Calculated properties

formula, space group, system, functional, remark, quadrupolar coupling constant χ of oxygen-17 [MHz], ∫(ρ↑ − ρ↓) dV over the atom's Voronoi cell [electrons]
monoclinic zirconium dioxide, -, "Ru_Zr defect, charge -3, spin 1/2, about C1 symmetry, nucleus: O with 1 Ru at 1.98 Å and 2 Zr at 1.98 to 2.08 Å, 1.98 Å from the atom with the most spin", r2SCAN on HSE06 geometries, this charge is never the stable one, -2.14, 0.064
m-hafnia, -, "(Sn_Hf + Ti_Hf) complex, charge -1, spin 1/2, about C1 symmetry, nucleus: O with 1 Hf at 2.01 Å, 1 Ti at 2.04 Å and 1 Sn at 2.08 Å, 2.04 Å from the atom with the most spin", r2SCAN on HSE06 geometries, -, 1.73, 0.013
α-Al2O3, R-3c, "Ru on Al's site, charge +2, spin 3/2, about C3 symmetry, nucleus: O with 1 Ru at 1.89 Å and 3 Al at 1.91 to 2.06 Å, 1.89 Å from the atom with the most spin, mean of 3 alike", r2SCAN on HSE06 geometries, -, -3.39, 0.193
beta-gallium(III) oxide, -, "(Ca_Ga + Sn_Ga) complex, charge +1, spin 1/2, on the Ga site with 6 O at a mean 2.00 Å and the Ga site with 6 O at a mean 2.00 Å, about C1 symmetry, nucleus: O with 2 Ga at 1.90 to 2.06 Å and 1 Ca at 2.30 Å, with the most spin", r2SCAN on HSE06 geometries, -, -11.2, 0.703